Computed values

A Be vacancy in BeCdS2 (space group No. 33) was studied in r2SCAN with HSE06 band edges (remark: further charges may be stable), where its emission FWHM at 300 K for electron capture in charge state -1 equals 0.42 eV.

An Al vacancy in ordered Sc0.25Al0.75N (space group No. 8) (2a site at (0.24, 0, 0.9)) was studied in r2SCAN with HSE06 band edges, where its emission FWHM at 300 K for electron capture in charge state -1 equals 0.46 eV.